DFT results

- NZr (Fm$\bar{3}$m), freestanding NW (wire axis ∥ [110], D = 0.81 nm), 14 atoms/cell, cell formula Zr$_{7}$N$_{7}$, competing magnetic solution, m$_{max}$ = 0.38 μ_B, Σm_i = 0.77 μ_B: PBEsol on rescaled r²SCAN geometries E − E$_{ref}$ per 14-atom cell (ref. = spin state with local moments up to 0.37 μB and a summed moment of 0.59 μB) 0.001 eV